r2SCAN gives a (100)-oriented surface of tetragonal In5 Nb2 (P4/mbm) (5.0 Å thick) an E_surf of 1.17 J m-2.
r2SCAN gives a (10-10)-oriented surface of hexagonal Ag5 Al1 (P-62m) (12.8 Å thick) an E_surf of 1.09 J m-2.
PBEsol gives the (010) surface of Ce2Ni2Sn (Immm) (8.6 Å film) an E_surf of 1.25 J m-2.
HSE06 gives the (0001) surface of Rh (R-3m) (4.4 Å film) (remark: doubtful: it includes the strain energy of another functional's geometry) an E_surf of 2.09 J m-2.
LDA predicts that a (110)-oriented surface of B2 ScZn (14.0 Å thick) (remark: doubtful: it includes the strain energy of another functional's geometry) has an E_surf of 1.56 J m-2.
PBEsol predicts that a (100)-oriented surface of monoclinic S5 Sc5 Se1 (C2/m) (10.9 Å thick) has an E_surf of 1.60 J m-2.
HSEsol gives the (0001) surface of NbRu3 (P63/mmc) (4.3 Å film) (remark: doubtful: it includes the strain energy of another functional's geometry) an E_surf of 2.63 J m-2.
r2SCAN+D3(BJ) gives a (100)-oriented surface of tetragonal Ge2 Nb1 Ti2 (P4/mbm) (6.8 Å thick) an E_surf of 2.80 J m-2.
PBEsol gives the (0001) surface of La2Se3 (R-3c) (6.5 Å film) an E_surf of 0.69 J m-2.
optB86b-vdW gives the (010) surface of YB2C (Pbam) (10.2 Å film) (remark: doubtful: it includes the strain energy of another functional's geometry) an E_surf of 2.98 J m-2.
r2SCAN predicts that a (100)-oriented surface of orthorhombic Co1 Ru1 Si2 Ti2 (Pmn21) (3.8 Å thick) has an E_surf of 2.40 J m-2.
r2SCAN gives a (0001)-oriented surface of hexagonal Au3 Mn1 (P63/mmc) (4.7 Å thick) (remark: not the ground state) an E_surf of 0.87 J m-2.
PET-OMat-S (machine-learned potential) gives a (110)-oriented surface of tetragonal Ag1 Au1 Sc1 (I4mm) (5.0 Å thick) an E_surf of 1.00 J m-2.
PBEsol predicts that the (100) surface of Ca2Au2Al (C2/c) (19.7 Å film) has an E_surf of 0.72 J m-2.
optPBE-vdW predicts that a (110)-oriented surface of orthorhombic Mo1 N3 Ta2 (Pmc21) (8.2 Å thick) (remark: doubtful: it includes the strain energy of another functional's geometry) has an E_surf of 2.28 J m-2.
r2SCAN predicts that a (110)-oriented surface of tetragonal Ag5 Mg4 Sn1 (P4/mmm) (4.8 Å thick) has an E_surf of 0.71 J m-2.
HSE03 predicts that a (10-10)-oriented surface of hexagonal Ca3 Cu1 In3 Si2 (P-62m) (12.5 Å thick) (remark: doubtful: it includes the strain energy of another functional's geometry) has an E_surf of 0.85 J m-2.
r2SCAN predicts that a (100)-oriented surface of tetragonal Ru1 Sn3 Sr1 (I4mm) (9.6 Å thick) has an E_surf of 0.77 J m-2.
MACE-MPA-0 (machine-learned potential) predicts that a (100)-oriented surface of tetragonal Rh3 W1 (I4/mmm) (3.8 Å thick) has an E_surf of 2.40 J m-2.
HISS+SOC predicts that a (001)-oriented surface of orthorhombic Cr1 W1 (Imma) (17.0 Å thick) (remark: doubtful: it includes the strain energy of another functional's geometry) has an E_surf of 3.87 J m-2.
r2SCAN+SOC gives a (10-10)-oriented surface of trigonal Au3 In1 Sc2 (P-3m1) (8.2 Å thick) (remark: doubtful: it includes the strain energy of another functional's geometry) an E_surf of 1.17 J m-2.
PET-OMat-S (machine-learned potential) predicts that a (11-20)-oriented surface of trigonal Co2 Mo3 Ni1 Si3 (P3m1) (7.6 Å thick) has an E_surf of 1.87 J m-2.
r2SCAN+rVV10 gives a (11-20)-oriented surface of trigonal Ni2 Ru1 Si4 W2 (P3m1) (7.8 Å thick) an E_surf of 2.16 J m-2.
HSEsol gives a (010)-oriented surface of monoclinic Cu1 La3 Pt1 (C2/m) (8.1 Å thick) (remark: doubtful: it includes the strain energy of another functional's geometry) an E_surf of 1.05 J m-2.
HSE06 predicts that a (100)-oriented surface of tetragonal Pt7 V1 (I4/mmm) (7.8 Å thick) (remark: doubtful: it includes the strain energy of another functional's geometry) has an E_surf of 2.16 J m-2.
PET-OMat-S (machine-learned potential) gives the (110) surface of AgSn (I4/m) (22.5 Å film) an E_surf of 0.36 J m-2.
r2SCAN predicts that a (100)-oriented surface of monoclinic Ag8 In2 Mg1 (C2/m) (14.3 Å thick) has an E_surf of 0.86 J m-2.
LDA gives a (11-20)-oriented surface of hexagonal Ir1 Pt1 Ti1 (P63/mmc) (8.7 Å thick) (remark: doubtful: it includes the strain energy of another functional's geometry) an E_surf of 2.34 J m-2.
r2SCAN predicts that a (11-20)-oriented surface of hexagonal nickel carbide (P6322) (9.0 Å thick) has an E_surf of 2.47 J m-2.
r2SCAN gives a (010)-oriented surface of monoclinic Ca3 Ga4 Ni2 (C2/m) (6.4 Å thick) an E_surf of 1.09 J m-2.
optPBE-vdW predicts that a (100)-oriented surface of tetragonal Co2 Ni1 W1 (I-4m2) (5.3 Å thick) (remark: doubtful: it includes the strain energy of another functional's geometry) has an E_surf of 3.07 J m-2.
r2SCAN+SOC gives a (001)-oriented surface of B19 VPt (14.2 Å thick) (remark: doubtful: it includes the strain energy of another functional's geometry) an E_surf of 2.15 J m-2.